Simulation summary

orthorhombic ScRuB4 (Pbam); r2SCAN; average Bader volume of Sc: 9.5 Å³; average Bader volume of Ru: 13.8 Å³; average Bader volume of B: 8.3 Å³
Sn(OH)Br (C2/m); r2SCAN+rVV10; average Bader volume of Sn: 22.0 Å³; average Bader volume of O: 14.1 Å³; average Bader volume of H: 2.6 Å³; average Bader volume of Br: 34.8 Å³
tetragonal MoCu4 (I4/mmm); r2SCAN; average Bader volume of Mo: 14.6 Å³; average Bader volume of Cu: 11.7 Å³
rhombohedral BiAm3Sn4O14 (R-3m); r2SCAN; average Bader volume of Bi: 17.3 Å³; average Bader volume of Am: 17.5 Å³; average Bader volume of Sn: 10.1 Å³; average Bader volume of O: 13.3 Å³
tetragonal Nb2VRu9 (P4/mmm); r2SCAN; average Bader volume of Nb: 11.9 Å³; average Bader volume of V: 9.1 Å³; average Bader volume of Ru: 15.2 Å³
cubic CaScNi4 (F-43m); r2SCAN; average Bader volume of Ca: 11.8 Å³; average Bader volume of Sc: 11.4 Å³; average Bader volume of Ni: 15.4 Å³
monoclinic K2Pb3Cl8 (C2/m); r2SCAN+rVV10; average Bader volume of K: 21.8 Å³; average Bader volume of Pb: 24.3 Å³; average Bader volume of Cl: 35.9 Å³
orthorhombic Ce3Cu4Sn4 (Immm); r2SCAN; average Bader volume of Ce: 22.2 Å³; average Bader volume of Cu: 16.8 Å³; average Bader volume of Sn: 27.4 Å³
tetragonal Zr2CoAu (P4/mmm); r2SCAN; average Bader volume of Zr: 14.9 Å³; average Bader volume of Co: 18.8 Å³; average Bader volume of Au: 24.6 Å³
monoclinic Ti2TaC2 (C2/c); r2SCAN; average Bader volume of Ti: 10.2 Å³; average Bader volume of Ta: 16.3 Å³; average Bader volume of C: 12.8 Å³
orthorhombic Sr3CaO4 (Cmmm); r2SCAN; average Bader volume of Sr: 16.6 Å³; average Bader volume of Ca: 12.6 Å³; average Bader volume of O: 17.0 Å³
rhombohedral Sr2NiGa (R3m); r2SCAN+rVV10; average Bader volume of Sr: 35.8 Å³; average Bader volume of Ni: 26.1 Å³; average Bader volume of Ga: 27.7 Å³
C14 SmOs2; r2SCAN; average Bader volume of Sm: 16.2 Å³; average Bader volume of Os: 19.4 Å³
monoclinic Sc2RuSn2 (C2/m); r2SCAN; average Bader volume of Sc: 12.5 Å³; average Bader volume of Ru: 25.3 Å³; average Bader volume of Sn: 28.5 Å³
triclinic CaHgP2O7 (P-1); r2SCAN; average Bader volume of Ca: 12.1 Å³; average Bader volume of Hg: 17.6 Å³; average Bader volume of P: 2.8 Å³; average Bader volume of O: 14.3 Å³
trigonal Ba3CdTe2O9 (P-3m1); r2SCAN; average Bader volume of Ba: 23.1 Å³; average Bader volume of Cd: 13.3 Å³; average Bader volume of Te: 10.8 Å³; average Bader volume of O: 13.7 Å³
monoclinic C4H3FN2O2 (P21/c); r2SCAN+rVV10; average Bader volume of C: 6.9 Å³; average Bader volume of H: 3.1 Å³; average Bader volume of O: 16.7 Å³; average Bader volume of N: 12.8 Å³; average Bader volume of F: 14.8 Å³
monoclinic Pd2ZnAl6 (C2/m); r2SCAN; average Bader volume of Pd: 23.4 Å³; average Bader volume of Zn: 15.8 Å³; average Bader volume of Al: 12.1 Å³
rhombohedral NpTeO6 (R-3); r2SCAN; average Bader volume of Np: 14.1 Å³; average Bader volume of Te: 8.4 Å³; average Bader volume of O: 14.9 Å³
HgCoCl4 (P-42c); r2SCAN+U+rVV10; average Bader volume of Hg: 24.4 Å³; average Bader volume of Co: 12.8 Å³; average Bader volume of Cl: 30.6 Å³
Sr2Ge2S5 (P21/c); r2SCAN; average Bader volume of Sr: 19.3 Å³; average Bader volume of Ge: 14.5 Å³; average Bader volume of S: 29.9 Å³
monoclinic SrMn3P2 (C2/m); r2SCAN; average Bader volume of Sr: 19.8 Å³; average Bader volume of Mn: 13.3 Å³; average Bader volume of P: 25.3 Å³
monoclinic Pb5InBr11 (C2/m); r2SCAN+rVV10; average Bader volume of Pb: 25.0 Å³; average Bader volume of In: 35.6 Å³; average Bader volume of Br: 36.3 Å³
orthorhombic Zr2NiSi (Amm2); r2SCAN; average Bader volume of Zr: 15.2 Å³; average Bader volume of Ni: 18.6 Å³; average Bader volume of Si: 20.8 Å³
trigonal RbLiTeI6 (P312); r2SCAN+rVV10; average Bader volume of Rb: 30.3 Å³; average Bader volume of Li: 4.1 Å³; average Bader volume of Te: 23.4 Å³; average Bader volume of I: 53.6 Å³
triclinic RbCuSb2Cl8 (P-1); r2SCAN+rVV10; average Bader volume of Rb: 27.4 Å³; average Bader volume of Cu: 18.6 Å³; average Bader volume of Sb: 21.7 Å³; average Bader volume of Cl: 31.4 Å³
tetragonal La2InBi4 (P-4m2); r2SCAN+rVV10; average Bader volume of La: 24.8 Å³; average Bader volume of In: 28.4 Å³; average Bader volume of Bi: 37.7 Å³
Eu3Ga5 (Cmcm); r2SCAN; average Bader volume of Eu: 21.8 Å³; average Bader volume of Ga: 24.1 Å³
rhombohedral InCrF6 (R-3); r2SCAN+U; average Bader volume of In: 11.1 Å³; average Bader volume of Cr: 7.4 Å³; average Bader volume of F: 14.3 Å³
Hf2Ru5ZnB2 (P4/mbm); r2SCAN; average Bader volume of Hf: 12.1 Å³; average Bader volume of Ru: 16.1 Å³; average Bader volume of Zn: 11.6 Å³; average Bader volume of B: 7.6 Å³
monoclinic TlAg(SO4)2 (C2/m); r2SCAN; average Bader volume of Tl: 15.2 Å³; average Bader volume of Ag: 19.9 Å³; average Bader volume of S: 3.7 Å³; average Bader volume of O: 15.2 Å³
monoclinic Tl3Pb2NpSe6 (C2/m); r2SCAN+rVV10; average Bader volume of Tl: 30.7 Å³; average Bader volume of Pb: 25.7 Å³; average Bader volume of Np: 20.0 Å³; average Bader volume of Se: 32.3 Å³